Calculations on monoclinic benzene (C6H6) [P21/c] (at 1 GPa) with HSE06+D3 yield an a of 5.473 Å, a b-axis lattice constant of 5.418 Å, a c of 7.562 Å, a ρ_calc of 1.234 g cm⁻³, a mean nearest-neighbour distance of 1.082 Å and a distance from carbon to the closest atom in its first coordination shell of 1.082 Å.

With DFT-PBEsol, we obtain for La6SiPb2 [No. 38] a volume per atom of 30.9 A^3/atom.

Calculations on Hg4MgSeTe4 [No. 44] (keeping the CdHg4SeTe4 lattice) with DFT (r2SCAN) yield a mean nearest-neighbour distance of 2.797 Å and an average nearest-neighbor distance at the 4-coordinate Mg site of 2.800 Å.

Calculations on Al2CoGd [No. 65] with DFT-PBEsol yield a formation energy per atom of -0.46 eV atom⁻¹.

With rVV10, we obtain for WReS3Se [No. 156] a formation energy per atom of -0.51 eV atom⁻¹.

With DFT-PBEsol, we obtain for AgPdK5O2 [No. 123] (uniaxial [001] strain of +1%) a calculated VBM–CBM gap of 0.00 eV.

Calculations on CsRb2AsO4 [I-42m] with DFT-PBEsol yield a volume per atom of 21.6 A^3/atom.

With DFT (r2SCAN), we obtain for Al4PbBaSe4Te4 [No. 21] an electron effective mass m* of 0.98 m_0.

With optB86b-vdW, we obtain for Ba2SnGeO6 [P4/mmm] (+2.4% biaxial strain in the (001) plane) a calculated VBM–CBM gap of 0.00 eV.

Calculations on CrHf5N6 [No. 12] with DFT (r2SCAN) (remark: not the ground state) yield a net magnetization of 0.23 Bohr magnetons per atom.

With hybrid DFT (HSE06), we obtain for Li5PS4Cl2 [No. 38] a calculated minimum vertical band gap of 3.915 eV.

With r²SCAN+rVV10, we obtain for Ti2TaSi3C6 [No. 156] a density of states within about 0.4 eV of the Fermi energy of 0.239 states/eV per atom.